{"compound": "amorphous SiO2 surface bearing 1.4 free OH groups per square nanometer", "system": "etch step (*O)2SiF2 + HF(g) + HF(g) → (*O)SiF3 + *OH + HF(g) (HF breaking the Si-O back bond, with a second HF as the proton's relay; once the site has reacted with 1 HF), at the Si that starts bonded to F at 1.58, F at 1.58, O at 1.59 and O at 1.60 Å, whose 1.60 Å bond breaks, 1.45 nm² cell", "method": "transition-state theory on HSE06-D3(BJ)//r²SCAN+rVV10 with a CCSD(T) cluster correction", "remark": "r2SCAN+rVV10 missed its lab check on barriers; a lower adsorbed state, with the proton already passed, may exist; one patch of a glass that a learned potential made; one site of one small amorphous model; the surface is metastable, as it has a lower form", "log base 10 of the per-second reaction rate constant of the adsorbed species at 25 °C": -1.5, "log base 10 of the per-second reaction rate constant of the adsorbed species at 250 °C": 4.1, "log base 10 of the per-second reaction rate constant of the adsorbed species at 600 °C": 7.0}
{"compound": "clean Si(001)-2×1 with rebonded SB steps", "system": "reaction Ge2H6(g) → Ge2H5* + H* (dissociative adsorption) at two neighbouring rebonded atoms at a step's foot (bare Si and bare Si), 4.73 nm² cell", "method": "transition-state theory on rev-vdW-DF2//r²SCAN+rVV10", "remark": "r2SCAN+rVV10 missed its lab check on barriers; other bonds change too; the steps were kept buckled, though a level form with spins is lower in some methods", "log10[k(400 °C)/s⁻¹], starting from the adsorbed state": 11.5, "log10[k(600 °C)/s⁻¹], starting from the adsorbed state": 11.7, "log10[k(800 °C)/s⁻¹], starting from the adsorbed state": 11.8, "log10[k(1000 °C)/s⁻¹], starting from the adsorbed state": 11.9}
{"compound": "otherwise uncovered germanium (001) surface with 2×1 periodicity", "system": "reaction H* + H* → H2(g) (recombinative desorption) at the two atoms of one dimer (Ge-H and Si-H), 2.56 nm² cell", "method": "transition-state theory on HSE06-D3(BJ)//r²SCAN+rVV10", "remark": "r2SCAN+rVV10 missed its lab check on barriers; a higher saddle may lie on the way; other bonds change too; the surface rearranged as it relaxed", "log₁₀ of the first-order rate constant for barrier crossing at 300 °C, in s⁻¹": -3.4, "log₁₀ of the first-order rate constant for barrier crossing at 400 °C, in s⁻¹": -0.9, "log₁₀ of the first-order rate constant for barrier crossing at 500 °C, in s⁻¹": 1.0}